1. RhPtPdSn (Pmmm, #47), neutral antisite rhodium on the tin sublattice, supercell size: 32 atoms: N12 density of states within about 0.4 eV of the Fermi level 1.008 states/eV per atom
2. SrAuP (P-6m2, #187), barium atom occupying a strontium lattice site (site 1 of 2), substituted fraction x = 1/12: r2SCAN density of states within about 0.4 eV of the Fermi level 0.163 states/eV per atom
3. YIrO4 (P21/c, #14): HSE06 density of states within about 0.4 eV of the Fermi level 0.338 states/eV per atom
4. Ti3Mn2 (P4/mmm, #123), nickel atom occupying a manganese lattice site (site 1 of 2), substituted fraction x = 1/16: r2SCAN (remark: doubtful: the cells may be in different spin or electronic states, so their differences needn't come from the stated change) density of states within about 0.4 eV of the Fermi level 0.952 states/eV per atom, spin polarisation near the Fermi level -47.54 %, net spin moment of the cell 9.893 μB
5. TaNb2WS8 (Imm2, #44), neutral sulfur-site vacancy (site 1 of 4), supercell size: 24 atoms: HSE06+D3(BJ) (remark: doubtful: the cells may differ in a second way, such as a distortion that only some of them made, so their differences needn't come from the stated change) density of states within about 0.4 eV of the Fermi level 0.337 states/eV per atom
6. Ag4Al7 (P1), neutral N interstitial, 33-atom cell: TASK density of states within about 0.4 eV of the Fermi level 0.266 states/eV per atom
7. Nb2Mn2Ni2AlGa (P-4m2, #115): r2SCAN-L density of states within about 0.4 eV of the Fermi level 0.807 states/eV per atom
8. Mg3AgCu2 (P4/mmm, #123), neutral copper-site vacancy, supercell size: 24 atoms: r2SCAN+SOC density of states within about 0.4 eV of the Fermi level 0.309 states/eV per atom